DFT results

- amorphous SiO2 with 4.1 OH per nm², carrying the product of O-H* + RuCpEt(CO)2 → O-Ru(C5H5)(CO)2* + C2H6, reaction Ru(C5H5)(CO)2* + H2 → RuH(C5H5)(CO)2* + H* (with that H on an atom that held the fragment, and then RuC7H6O2 leaves to the gas), 1.45 nm² cell, gas at 10 Pa: transition-state theory on rev-vdW-DF2//r²SCAN+rVV10 (remark: not checked against measurements; an upper limit; one patch of a glass that a learned potential made; the precursor's own reaction is doubtful; the slab has a lower form) log10 of the net rate per site in s⁻¹ at 150 °C, for this reaction in the absence of competing ones -9.5, log10 of the net rate per site in s⁻¹ at 250 °C, for this reaction in the absence of competing ones -7.0, log10 of the net rate per site in s⁻¹ at 350 °C, for this reaction in the absence of competing ones -5.2, log10 of the net rate per site in s⁻¹ at 450 °C, for this reaction in the absence of competing ones -4.0
- amorphous HfO2 with 6.7 OH per nm², reaction C4H9S* + H2 → BuSH + H* at a full inhibitor layer of butanethiol (bound by BuSH + OH* → C4H9S* + H2O; 3.3 per nm²), 1.19 nm² cell, gas at 10 Pa: transition-state theory on HSE06-D3(BJ)//r²SCAN+rVV10 (remark: r2SCAN+rVV10 missed its lab check on layers' densities and losses; one patch of a glass that a learned potential made) log10 of the net rate per site in s⁻¹ at 150 °C, for this reaction in the absence of competing ones -19.9, log10 of the net rate per site in s⁻¹ at 250 °C, for this reaction in the absence of competing ones -15.1, log10 of the net rate per site in s⁻¹ at 350 °C, for this reaction in the absence of competing ones -12.1, log10 of the net rate per site in s⁻¹ at 450 °C, for this reaction in the absence of competing ones -10.0
- W(110) (clean surface), reaction [S]* + MoO2Cl2 → Cl* + [S]MoO2Cl* at a full inhibitor layer of butanethiol (bound by BuSH → C4H9* + S* + ½ H2; 2.7 per nm²), 1.48 nm² cell, gas at 10 Pa: transition-state theory on rev-vdW-DF2//r²SCAN+rVV10 (remark: not checked against measurements; from a constrained structure, not a true saddle; the adsorbed precursor is ionized, so this holds only at about one per cell; the product can fall back, so it assumes a further step that takes 1 s; the top may be a constrained point on the way into the layer; with estimated vibrations) log10 of the net rate per site in s⁻¹ at 250 °C, for this reaction in the absence of competing ones -9.0, log10 of the net rate per site in s⁻¹ at 400 °C, for this reaction in the absence of competing ones -10.2, log10 of the net rate per site in s⁻¹ at 550 °C, for this reaction in the absence of competing ones -10.9
- amorphous Si3N4 with 4.3 NH2 and 4.3 NH per nm², reaction [C2H3O2]* + HfCp2Cl2 → Cl* + [C2H3O2]Hf(C5H5)2Cl (HfCp2Cl2 = dichlorobis(cyclopentadienyl)hafnium) at a full inhibitor layer of acetic acid (bound by AcOH + NH2* → C2H3O2* + NH3; 4.3 per nm²), 1.16 nm² cell, gas at 10 Pa: transition-state theory on ωB97M-V//r²SCAN+rVV10 (remark: not checked against measurements; from a constrained structure, not a true saddle; its edge-sharing tetrahedra may be unusually reactive; one patch of a glass that a learned potential made; the slab has a lower form; with estimated vibrations) log10 of the net rate per site in s⁻¹ at 150 °C, for this reaction in the absence of competing ones -19.6, log10 of the net rate per site in s⁻¹ at 250 °C, for this reaction in the absence of competing ones -16.3, log10 of the net rate per site in s⁻¹ at 350 °C, for this reaction in the absence of competing ones -14.1